DFT results

DFT-r2SCAN gives the PdZn/ZnO(000-1) interface a specific interface energy γi of 1.14 J/m². DFT-r2SCAN predicts that Er5Ga3 on BeTe(001) has a specific interface energy γi of -0.48 J/m². DFT-r2SCAN predicts that TiSi on AlGaN2(000-1) has a specific interface energy γi of 1.61 J/m². DFT-r2SCAN gives the NiSi/Si(111) interface, with segregated Ge a specific interface energy γi of 1.21 J/m². DFT-r2SCAN predicts that the Cu3Se2/Ge(110) interface has a specific interface energy γi of 0.57 J/m². DFT-r2SCAN predicts that the PtAl2/α-Ga2O3(0001) interface has a specific interface energy γi of -2.53 J/m². DFT-r2SCAN predicts that the ScGa2/GaN(10-10) interface has a specific interface energy γi of 0.63 J/m². DFT-r2SCAN gives the TiSi/Si(110) interface, with segregated La a specific interface energy γi of 1.06 J/m². DFT-r2SCAN gives the CaAu5/diamond(001) interface a specific interface energy γi of 4.52 J/m². DFT-r2SCAN gives the Ga/AlSb(110) interface a specific interface energy γi of 0.60 J/m². DFT-r2SCAN gives HfW2 on ZnO(10-10) a specific interface energy γi of -0.79 J/m². DFT-r2SCAN gives the PtCoO2/Ga2AsSb(110) interface a specific interface energy γi of -1.57 J/m². DFT-r2SCAN gives the Zr5Ge3/6H-SiC(000-1) interface a specific interface energy γi of 1.92 J/m². DFT-r2SCAN gives Zr5Si3 on Si(110), with segregated Ge a specific interface energy γi of 0.89 J/m². DFT-r2SCAN gives NbPd3 on 3C-SiC(001) a specific interface energy γi of 1.32 J/m². DFT-r2SCAN predicts that PtSi on InGaAs2(001) has a specific interface energy γi of 0.80 J/m². DFT-r2SCAN predicts that the V2AlC/AlGaSb2(001) interface has a specific interface energy γi of 1.17 J/m². DFT-r2SCAN gives La on InGaAs2(110) a specific interface energy γi of -3.36 J/m². DFT-r2SCAN predicts that the PtSi/AlSb(001) interface has a specific interface energy γi of 0.28 J/m². DFT-r2SCAN predicts that the ZrW2/4H-SiC(000-1) interface has a specific interface energy γi of 0.72 J/m². DFT-r2SCAN gives the YPt2/6H-SiC(0001) interface a specific interface energy γi of 1.25 J/m². DFT-r2SCAN gives the ScPd/H-terminated diamond(111) interface a specific interface energy γi of 0.25 J/m². DFT-r2SCAN gives Zr3Ir on AlN(0001) a specific interface energy γi of 1.13 J/m². DFT-r2SCAN predicts that the W/F-terminated diamond(110) interface has a specific interface energy γi of -1.10 J/m².